First-principles data

We ran SG4 on SnGe3Si3C (Pm) (remark: doubtful: it includes the strain energy of another functional's geometry) and found that its alloy formation enthalpy from the R3m parent compounds Ge4Si3C and Sn4Si3C is -20.47 meV atom⁻¹.